First-principles data

Calculations on a pair made of Sr on the Zr site and C on the O site in baddeleyite (ZrO2) (charge -1, spin 1/2, on the O site with 3 Zr at a mean 2.09 Å, about C1 symmetry, nucleus: Zr with 7 O at 2.05 to 2.27 Å, 3.13 Å from the atom with the most spin) with r²SCAN on HSE06 geometries (remark: the sign means little, as η is near 1) yield a quadrupole coupling eQVzz/h of ⁹¹Zr of -24.4 MHz.
Calculations on Al on Hf's site next to Y on Hf's site in HfZrO4 [Pc] (polar orthorhombic phase, Hf and Zr in alternate (001) planes, charge -1, spin 1/2, about C1 symmetry, nucleus: Zr with 7 O at 2.02 to 2.33 Å, 2.33 Å from the atom with the most spin) with r²SCAN on HSE06 geometries (remark: this charge is never the stable one) yield a quadrupole coupling eQVzz/h of ⁹¹Zr of -41.1 MHz and a net spin on the atom (in its Voronoi cell) of -0.007 electrons.